First-principles data

Crystal; Space group; System; Theory; Remark; Result
beta-trisilicon tetranitride; -; germanium substituting for silicon adjacent to a vacant nitrogen site (Ge_Si–Va_N), N sublattice position coordinated by 3 Si atoms, mean separation 1.73 Å, total spin magnetization 0 μB (charge state +3), 1 μB (charge state +2); DFT (r2SCAN); "one charge is never the lowest (negative U); one vibration describes it poorly; one charge would lose its carrier to a band; such values missed their lab check"; "effective phonon energy ħΩ in charge state +3, along the +3/+2 configuration coordinate 16 meV; Huang–Rhys S of the final charge state +2 after a vertical transition at the geometry of charge state +3 88; effective phonon energy ħΩ in charge state +2, along the +3/+2 configuration coordinate 24 meV; luminescence band width at 0 K for capture of an electron by the defect with charge +3 0.51 eV"
vapor-phase oxidative addition reaction between Rh(acac)(CO) and NH3 yielding RhH(acac)(NH2)(CO); -; acac: acetylacetonate; transition-state theory with Eckart tunneling on r²SCAN-D4//ωB97X-D3(BJ); "the same calculation in ωB97M-V missed its lab check on rates; may be far slower at low pressure; the pair may be trapped as a complex"; "log₁₀ of the rate coefficient in cm³ molecule⁻¹ s⁻¹ at 100 °C in the high-pressure limit -10.0; log₁₀ of the rate coefficient in cm³ molecule⁻¹ s⁻¹ at 200 °C in the high-pressure limit -10.7; log₁₀ of the rate coefficient in cm³ molecule⁻¹ s⁻¹ at 300 °C in the high-pressure limit -11.2; log₁₀ of the rate coefficient in cm³ molecule⁻¹ s⁻¹ at 400 °C in the high-pressure limit -11.4"
vanadium on Hf's site in free-standing monolayer 1T-HfS2; -; -; rev-vdW-DF2; "one charge is never the lowest in HSE06 (negative U); such values missed their lab check"; "(+2/+1) charge transition level above the VBM -1.19 eV; (+2/+1) charge transition level below the CBM 2.41 eV; charge-state transition energy E(+2/+1) on the absolute vacuum scale -7.71 eV; (+1/0) charge transition level above the VBM 0.15 eV; donor ionization energy (+1/0) 1.07 eV; charge-state transition energy E(+1/0) on the absolute vacuum scale -6.37 eV"
oxygen vacancy in amorphous In–Ga–Zn–O (In:Ga:Zn = 1:4:1); -; 174-atom model no. 8; DD-PBE0; "a learned potential made the glass; not checked against measurements"; minimax barrier for long-range diffusion starting at the lowest-energy site, charge state +2 1.44 eV
dissociative electron attachment to gas-phase Al(PH3) giving Al⁻ + PH3; -; -; B2GP-PLYP-D3(BJ)//ωB97X-D3(BJ); not checked against measurements; thermochemical threshold at 0 K 0.01 eV
dissociation of an isolated SeOCl molecule into SeCl and O⁻ upon capture of a free electron; -; -; CCSD(T)//ωB97X-D3(BJ); not checked against measurements; thermochemical threshold at 0 K 2.53 eV
gas-phase reaction AlCl2(NHiPr) → AlCl2 + NHiPr; -; -; ωB97M-V//PBE0-D3(BJ); not checked against measurements; "DH_298 (bond dissociation enthalpy) 426.7 kJ/mol; reaction free energy at 298 K and 1 bar 370 kJ/mol; reaction free energy at 500 K and 1 bar 328 kJ/mol; reaction free energy at 700 K and 1 bar 288 kJ/mol"
single Ir atom on unsupported 1H-phase MoSe2 monolayer with one substitutional O at an upper-face Se site; -; -; RPBE on r²SCAN+rVV10 geometries; "not checked against measurements; a trap on the path costs more to leave; from below, a trap on the path costs more to leave"; "through-sheet diffusion barrier from above, starting at the landing site 0.97 eV; out-of-plane diffusion barrier across the sheet from the bottom side, from the landing site 1.45 eV"
Si40O70 model of amorphous SiOₓ with x = 1.75; -; reaction Si-O + NH3 → Si-NH2 + H-O of one molecule with one Si-O bond, attack on the Si of an SiO4 unit at one 1.63 Å bond chosen for a low saddle point, leaving O shared by 2 Si with a bridging angle of 140°; r²SCAN+rVV10; "not checked against measurements; the glass is a bond-switching model"; energy of the unreacted molecule adjacent to the bond vs. the isolated molecule and guest-free glass -0.62 eV
(0001) face of bare cobalt; -; ordered monolayer of the alkyne C14H26 (R-C≡CH → RCC* + ½ H2, R = dodecyl); r²SCAN+rVV10 on rev-vdW-DF2 geometries; this kind of calculation missed its lab check; surface coverage that minimizes the energy per molecule (out of 3.81, 4.76 and 5.44) 3.81 molecules/nm²
amorphous InGaZnO4 with 6.9 OH per nm²; -; "Cl atom (bonded to Hf; accepting an H bond from O; Cl-Hf 2.54 Å; one of 3 alike) of intact adsorbed HfCl4, coverage 0.86 per nm²"; HSE06 ΔSCF on r²SCAN+rVV10 geometries; "not checked against measurements; one small patch, and a learned potential made the glass; the surface is metastable, as it has a lower form; a bond of the surface opens"; Cl 2p3/2 core-level shift with respect to Hf-bound Cl in gaseous HfCl4 -3.39 eV
amorphous In-Ga-Zn-O (In:Ga:Zn = 3:1:2); -; "O atom (neighbours Ga at 1.86 Å (which has 4 O), Zn at 1.87 Å (4 O), In at 2.16 Å (5 O); 3.18 Å from the defect) at an O vacancy (charge +1; the missing O was bonded to 1 In and 2 Zn; nearest metals In at 2.0 Å, Zn at 2.1 Å, Zn at 2.2 Å, In at 3.3 Å and Ga at 3.5 Å)"; DFT (r2SCAN); "a learned potential made the glass; this form is never the stable one in HSE06"; "s contribution to the local spin moment in the PAW sphere 0.005 electrons; p-projected spin density integrated over the atomic PAW sphere 0.075 electrons"
Al-doped rutile TiO2 with 1 Al replacing Ti and 1 interstitial H per 8 formula units; -; pseudomorphic (110) film on MoO2, lowest-energy arrangement identified, space group P1, parent rutile axes, a ≤ b; DFT-LDA; not checked against measurements; "a 4.643 angstrom; lattice constant b 4.766 angstrom; c 2.758 angstrom; cell volume per formula unit 30.49 Å^3; largest cell-angle deviation Δθ_max from 90° 2.0 degrees"
reaction ScCp2Cl* → ScCp2* + Cl* on Al/Sc-terminated Al3Sc(111); -; -; harmonic transition-state theory on RPBE//rev-vdW-DF2; -; "log10(kf/s⁻¹) at 200 °C 7.5; log10(kf/s⁻¹) at 300 °C 8.3; log10(kf/s⁻¹) at 400 °C 8.9; common logarithm of the rate constant of the back reaction in s⁻¹ per site, at 300 °C and unit coverages 12.1; log10 of the reactive sticking probability at 300 °C -8.4"
breakdown of CH3C(C)OH already adsorbed on ruthenium (0001) into CH3CC* and OH*; -; -; optB88-vdW//rev-vdW-DF2; the same calculation in rev-vdW-DF2 missed its lab check; forward barrier Ea,fwd, referenced to the adsorbed reactant 0.59 eV
bare monoclinic HfO2(-111); -; band of the symmetric C-H stretch of CH3 bonded to Si (3 modes per cell) at the reacting site after the step SiMe3(NMe2) → SiMe3* + NMe2*, 1.3 nm² cell; r²SCAN+rVV10; "such values missed their lab check in r2SCAN+rVV10; the product may have lower forms"; "harmonic vibrational frequency of the band's lowest mode 3004 1/cm; harmonic frequency ω of the band's highest-frequency mode 3009 1/cm"
amorphous In-Ga-Zn-O (In:Ga:Zn = 5:1:3); -; "In atom (bonded to 5 O and 1 H; to 6 O without the defect; 1.99 Å from the defect) at an O vacancy holding two H (charge +2; as one H on metal and a hydroxyl; the missing O was bonded to 2 In and 1 Zn; nearest metals In at 2.0 Å, In at 2.1 Å, Zn at 2.3 Å, In at 3.2 Å and Zn at 3.3 Å)"; HSE06 on r²SCAN geometries; "such values missed their lab check, which had only other elements; a learned potential made the glass; the sign means little, as η is near 1"; ¹¹⁵In nuclear quadrupole coupling constant (C_Q) -112 MHz
near-interface oxygen vacancy in a-Al2O3/a-InGaZn4O7; -; 1.3 Å into the amorphous Al2O3 from interface 2, total charge +2, reaction: H in the O vacancy + H on a nearby anion → the vacancy + H2; HSE06 + transition-state theory with a kT/h prefactor; "one path at one site in one model; may include a change elsewhere in the stack; the reactants have a lower arrangement; not checked against measurements"; "log10 of the ZPE-corrected forward rate constant in s⁻¹ at 125 °C 8.7; log10 of the ZPE-corrected forward rate constant in s⁻¹ at 400 °C 10.7"
wurtzite CdS; P63mc; Ti on Cd's site; DD-RSH-CAM; -; "shortest Ti–S bond length, q = +2 2.27 angstrom; Ti dopant offset from the lattice site at q = +2 0.01 angstrom; shortest Ti–S bond length, q = +1 2.39 angstrom; Ti dopant offset from the lattice site at q = +1 0.01 angstrom; shortest Ti–S bond length, q = 0 2.50 angstrom; Ti dopant offset from the lattice site at q = 0 0.02 angstrom"
ferroelectric Pca2_1 Hf0.5Zr0.5O2(001) film sandwiched between W(110) electrodes under short-circuit conditions; -; 8 cation planes thick, ordered alloy, bcc W strained to fit the film, abrupt single-domain model, polarization counted from cubic fluorite, with 1/2 O removed and 1/2 N added for each outermost cation at its top interface, polarized away from the top interface; TASK on r²SCAN+rVV10 geometries; the same calculation in HSE06 missed its lab check; "n-type Schottky barrier with polarisation pointing away from the interface 2.00 eV; n-type Schottky barrier with polarisation pointing towards the interface 2.27 eV; p-type SBH (polarization away from the interface) 3.36 eV; φBp at the interface where P points from the film into the electrode 3.08 eV"
clean (111) surface of copper; -; "C atom (in C5H5; bonded to H and 2 C, and to Cu of the surface; one of 4 alike) of the adsorbed product of the step RuCp2 → Ru(C5H5)* + C5H5*, surface coverage 1.14 nm⁻²"; PBEsol ΔSCF on r²SCAN+rVV10 geometries; "not checked against measurements; the product may have lower forms"; C 1s core-level shift (CLS) referenced to C with one H, 2 C and one Ru as neighbors in the free ruthenocene molecule, with the adsorbate-free substrate's work function added -1.11 eV
bare W(110) slab; -; one impact of a neutral 5 eV H atom, snapshot at peak force on a projectile launched straight down at a 0 K slab, toward a spot 0.1 Å from the highest W atom, on a line 0.10 Å from a top W and 1.48 Å from another W 2.1 Å below the top; r²SCAN+rVV10 on r²SCAN geometries; "not checked against measurements; one trajectory, not a mean; leaves out the loss to the electrons, which may be larger"; potential energy change ΔE_pot from the resting slab and far-off projectile 5.00 eV
amorphous In-Ga-Zn-O (In:Ga:Zn = 4:2:3); -; In atom (bonded to 6 O at 2.11 to 2.34 Å), undefected host, quenched structure no. 4; HSE06 on r²SCAN geometries; "such values missed their lab check, which had only other elements; a learned potential made the glass"; ¹¹⁵In nuclear quadrupole coupling constant (C_Q) 96 MHz
isolated neutral Be–Nb atom pair; -; most stable electronic state found, E = 0 for the dissociated atoms; scalar-relativistic ωB97M-V; not checked against measurements; "interatomic potential energy U(r) at r = 0.35 Å 1008.5 eV; interatomic potential energy U(r) at r = 0.4 Å 715.1 eV; interatomic potential energy U(r) at r = 0.45 Å 517.6 eV; interatomic potential energy U(r) at r = 0.5 Å 383.0 eV; interatomic potential energy U(r) at r = 0.6 Å 222.6 eV; interatomic potential energy U(r) at r = 0.7 Å 136.4 eV"
one extra Ru atom in 7% F fluorosilicate glass (SiOF); -; q = +3, midgap Fermi level, mean over the most stable site in each supercell; HSE06 on r²SCAN geometries; "not checked against measurements; the glass is a bond-switching model"; E_sol vs. isolated Ru atom 4.64 eV
gaseous RuF2Cl; -; name: chlorodifluororuthenium; r²SCAN-D4//ωB97X-D3(BJ); "not checked against measurements; a ground state's spin is unsure"; adiabatic ionization energy 9.88 eV
SiH2I2 on the mixed cobalt/silicon-terminated CoSi2 (110) surface; -; -; detailed balance with unit sticking on rev-vdW-DF2; this method missed its lab check on binding energies; "log10 k_des(200 °C) in s⁻¹ 7.3; log10 k_des(300 °C) in s⁻¹ 8.9; log10 k_des(400 °C) in s⁻¹ 10.0"
the gas-phase dissociative electron attachment e⁻ + WO2H2 → W(O)H2 + O⁻; -; -; ωB97M-V//ωB97X-D3(BJ); not checked against measurements; thermochemical threshold at 0 K 5.84 eV
intermetallic Ba5Pb3; I4/mcm; crystal structure from r2SCAN; LAK; the structure isn't fully relaxed; Fermi velocity averaged over the Fermi surface 3.00 ×10⁵ m/s
transition state in the aqueous oxidation of the Si-H bond of SiH3-H by peracetic acid; -; "3 further explicit waters, etchant at 1 mol/L, one-step oxidation; at this point: Si-O forms, H-O forms, Si-H breaks, O-O breaks and H transfer"; ωB97M-V/SMD//B3LYP-D4; -; "Si(central)–H(leaving) Wiberg index 0.61; IAO atomic charge at the Si centre 0.77 e; partial charge on the leaving hydrogen from intrinsic atomic orbital analysis -0.20 e; Si-O Wiberg bond order (forming bond) 0.52"
amorphous Al2O3 with 7.2 OH per nm²; -; butylamine adsorbed, 1.11 nm² cell; HSE06-D3(BJ)//r²SCAN+rVV10; "not checked against measurements; one patch of a glass that a learned potential made; the slab has a lower form"; molecular E_ads, negative for exothermic adsorption -1.69 eV
clean Al(100) surface after uptake of 12.6 O atoms/nm²; -; 1.27 nm^2 surface supercell; r²SCAN+rVV10; a rebuilt layer, which a real surface needn't reach; "average Bader charge on added O atoms coordinated to 3 Al -1.75 e; mean O-Al bond length for added O bonded to 3 Al 1.843 angstrom"